First-principles data

SmSF [R-3m] was studied in SOGGA (remark: doubtful: it includes the strain energy of another functional's geometry), where its E_f equals -2.61 eV/atom.